DFT results

When gaseous B(SiH3)Cl2⁺ (doublet, cation of: dichloro(silyl)borane) is calculated with ωB97X-D3(BJ), the B-Si distance is 2.336 Å, the B-Cl distance (center to ligand) is 1.671 Å, the Cl-B-Cl angle is 141 degrees and the Cl-B-Si angle is 110 degrees.
When the electron-induced dipolar dissociation of gaseous RuO2I2 into O⁻ and RuOI2⁺ is calculated with CCSD(T)//ωB97X-D3(BJ) (remark: not checked against measurements; some of this molecule's thresholds have a large triples correction), the thermochemical threshold energy at 0 K is 11.65 eV.
When a free-standing 1.79 nm thick (100) film of Cu (Fm-3m) (10 atomic layers, 300 K, current along [001]) is calculated with DFT-r2SCAN (remark: not checked against measurements), the ballistic conductance per width is 24.9 G₀/nm, the ballistic conductance per cross-sectional area is 1.08 ×10¹⁵ S/m², the ratio to the bulk's ballistic conductance per area is 0.976 and the ratio to the bulk's conductivity (at the same constant relaxation time) is 0.941.
When the aqueous cleavage of the Ge-H bond of GeH(GeH3)2-H (a cluster model of germanium) by water (helped by H3PO4) (3 further explicit waters, etchant at 1 mol/L, direct path with no adduct) is calculated with r²SCAN-D4/SMD//B3LYP-D4 (remark: this method missed its lab check; ωB97M-V's barriers for Ge and SiGe are far above those from measured etch rates), the Gibbs energy barrier at 25 °C (largest rise from the reactants or any minimum reached first) is 143.2 kJ/mol and the log10 of the Eyring rate per bond in s⁻¹ (25 °C, 1 mol/L of etchant) is -12.3.
We ran TASK on r²SCAN geometries on P-doped 3C-SiC (F-43m) with 6.25% of the Si sites substituted (3.0×10²¹ cm⁻³) (without spin-orbit coupling, periodic arrangement of neutral dopant atoms, undoped bulk r2SCAN cell dimensions) (remark: the same calculation in HSE06 missed its lab check) and found that its theoretical change in the band gap (undoped host with as many electrons in jellium) is -0.087 eV, its optical effective mass (undoped host with as many electrons in jellium) is 0.382 m_e and its unscreened plasma energy (undoped host with as many electrons in jellium) is 3.30 eV.
We ran DFT-r2SCAN on V_O near the a-Al2O3/a-InGa3Zn2O8 interface (a-InGa3Zn2O8 side, 2.6 Å from interface 1, local coordination 1 Ga + 2 Zn, Fermi level at the valence band maximum of a-InGa3Zn2O8, O2 molecule reference) (remark: one site in one model; includes a wider rearrangement of the stack; not converged with the cell's size; a lower structure may be missing; not checked against measurements) and found that its formation energy (charge +2) is -0.02 eV.
We ran r²SCAN+rVV10 on wurtzite GaN doped with Hf (18.8% of cation sites), charge-compensated by cation vacancies (6.25% of cation sites) (cell and ions relaxed to zero stress, one Ga36Hf9N48 SQS cell, single ferroelectric domain) (remark: functionals disagree widely) and found that its clamped-ion piezoelectric constant e33 is -0.74 C/m² and its internal-strain part of the piezoelectric constant e33 is 1.92 C/m².
When Cu_2 supported on Si(100)(2×1)-F, two F per dimer (one on each dimer atom) (lowest-energy structure found, surface reactions included) is calculated with HSE06+D3(BJ)//r²SCAN+rVV10 (remark: the same calculation in r2SCAN+rVV10 missed its lab check; an atom lies within the surface; includes the cost of raising sunken adatoms to the surface; it reacts with the surface, and a lower structure may well be missing), the binding energy per atom against isolated adatoms (positive if bound) is 0.32 eV.